Simulation summary

Compound  Case  Functional  Remark  Result
aqueous oxidation of the Si-Si bond of SiF-Si at a corner of a ten-atom cage cut from silicon and capped with H, as on a (111) face (a cluster model of silicon) by H2SO5  +3 explicit H2O, [preassociated etchant] = 1 M, one-step oxidation  LC-ωPBE-D3(BJ)/SMD//B3LYP-D4  this method missed its lab check  Gibbs free energy of the reactant complex relative to the separated reactants at 25 °C 22.4 kJ mol⁻¹; activation Gibbs energy ΔG‡ with respect to separated reactants, 2 Si–O bonds forming as Si–Si and O–O bonds break, with 2 H transfers, 25 °C 128.1 kJ mol⁻¹; Gibbs free energy of the product complex relative to the separated reactants at 25 °C -473.1 kJ mol⁻¹
Na atom dissolved interstitially in amorphous Zr₄₁Si₁₁N₄₈  geometry-optimized from the largest cavities, site average  r2SCAN  not checked against measurements; a learned potential made the glass  solution energy referenced to bulk Na 0.30 eV
the reaction CH3OH* → CH3O* + H* on Mo(110) precovered with 6.2 I per nm²  1.12 nm² cell  optB88-vdW//rev-vdW-DF2  the same calculation in rev-vdW-DF2 missed its lab check on clean surfaces' barriers  E_TS − E_IS, with the adsorbed reactant as initial state 0.42 eV; reverse activation energy relative to the separately adsorbed products 1.79 eV; E_TS(covered) − E_TS(clean), both relative to the gas phase 0.43 eV
Ni(111) with an adatom  added Ni atom (originally bonded to 3 Ni) carrying 2 Cl and 2 N2H4, 1.30 nm² cell  r²SCAN+rVV10  a state may be metastable  Bader charge of the Ni atom 0.75 e; overall QTAIM (Bader) charge of the ligands -1.04 e; outward relaxation of the Ni atom 0.46 Å; length of the shortest bond between Ni and a surface atom 2.45 Å; remaining surface coordination of the Ni atom, ligands excluded 1
F-decorated V_N near the interface between Si₃N₄ and the polar Al₀.₂₅Ga₀.₇₅N surfaces  interface 1: metal-face Al₀.₂₅Ga₀.₇₅N(0001)/Si₃N₄, 3.9 Å into Al₀.₂₅Ga₀.₇₅N  HSE06  one site in one model; not checked against measurements  energy change upon passivation, with atoms supplied by or released as F₂ molecules and the Fermi energy at the center of the Al₀.₂₅Ga₀.₇₅N bandgap (negative when exothermic) -4.15 eV; passivation energy ΔE_pass with HF as precursor and 1/2 H₂ as by-product (negative = exothermic), E_F at midgap of Al₀.₂₅Ga₀.₇₅N -1.25 eV
reaction SiCl₄* → SiCl₃* + Cl* on Si-terminated CoSi₂(111) precovered with 3.4 (Cp) per nm²  slab area 1.49 × 10⁻¹⁴ cm² per cell  RPBE//rev-vdW-DF2  the barrier may be too high, as the path starts above the reactants' lowest state; the surface itself rearranges; the layer rearranges into a higher form than its reference, and a lower one may exist; the search may have missed a lower arrangement of the layer; the barrier may be too low, as DFT didn't follow the whole path; the reactant is unbound in this method, so this means little  E_TS − E_IS, with the adsorbed reactant as initial state 2.04 eV
amorphous La2O3  reaction La-O + NH3 → La-NH2 + H-O of one molecule with one La-O bond, at one 2.55 Å bond picked for a low transition state, with the attacked La bonded to 6 O, and the leaving O to 4 La at angles of 89°, 94° and 122° to the bond, with the molecule beside it, before it reacts  r²SCAN+rVV10  a learned potential made the glass; other bonds change too  La–O distance (attacked atom to leaving atom) 2.38 Å; La–N_mol distance at the attacked La 3.18 Å; separation between the incoming molecule's N and the transferred H 1.06 Å; separation between the departing oxygen and the hydrogen being transferred 1.70 Å
isolated slab with 6 metal-atom layers built from bulk antipolar Pbca HfO₂ in the (100) orientation  indexed with a = 10.0 Å, b = 5.2 Å, c = 5.0 Å, 1 × (O → 2 F) per 26 Å² surface cell on each side  LDA on r²SCAN+rVV10 geometries  not checked against measurements; the bare film is only metastable  substitution energy per O replaced with 2 F, relative to the clean slab, with HF as reactant and H₂O as by-product (negative if exothermic) -2.658 eV
Ru(chd)(CO)3 adsorbed on Al-terminated RuAl(100) precovered with 16.1 H per nm²  1.61 nm² cell, chd: 1,3-cyclohexadiene  rev-vdW-DF2  -  shortest adsorbate-to-substrate Ru–Al bond distance 2.95 Å; shortest adsorbate-to-substrate C–Al bond distance 2.03 Å; shortest adsorbate-to-substrate O–Al bond distance 1.87 Å; longest intra-adsorbate Ru-C bond length 2.27 Å; longest C-C bond length in the adsorbate 1.53 Å; longest intra-adsorbate C-O bond length 1.30 Å
bixbyite In₂O₃  O–Ti defect pair (Oᵢ–Ti_In), charge -1, on the In site with 6 O at 2.13 to 2.23 Å, atom: In with 7 O at 2.14 to 2.32 Å, 2.2 Å from the defect  r²SCAN ΔSCF  such values missed their lab check, which had only other elements  In 3d core-level shift relative to the same site in the perfect crystal -0.50 eV; ΔE_B(In 3d) relative to the perfect-crystal In site average -0.48 eV; initial-state In 3d binding-energy shift with respect to the corresponding site in the pristine crystal -0.49 eV; ΔE_B(In 3d) due to final-state effects (vs. the same site in the pristine host) -0.01 eV
CH₃O adsorbed on the (111) face of rhodium already covered with 1.9 cyclopentadienyl ligands per square nanometer  slab area 1.57 × 10⁻¹⁴ cm² per cell  optB88-vdW//rev-vdW-DF2  the same calculation in rev-vdW-DF2 missed its lab check on clean surfaces; the clean surface's cell may differ in width  change in adsorption energy relative to the clean surface (positive = weaker binding) 0.14 eV
amorphous SiO₂ with a surface F coverage of 4.1 nm⁻²  etch step (*O)2SiF2 + CF3(g) → (*O)SiF2(CF3) + *O• (CF3• breaking the Si-O back bond, from the Si side), site with one Si initially coordinated to two F (1.56, 1.58 Å) and two O (1.60, 1.61 Å), cleavage of its 1.61 Å bond, 1.45 nm² surface cell  transition-state theory on rev-vdW-DF2//r²SCAN+rVV10  r2SCAN+rVV10 missed its lab check on barriers; a lower path may exist; one patch of a glass that a learned potential made; one site of one small amorphous model; semilocal DFT tends to lower or remove radicals' barriers; the surface is metastable, as it has a lower form  log10(k/s⁻¹) for barrier crossing from the adsorbed state at 25 °C -31.7; log10(k/s⁻¹) for barrier crossing from the adsorbed state at 250 °C -13.0; log10(k/s⁻¹) for barrier crossing from the adsorbed state at 600 °C -3.0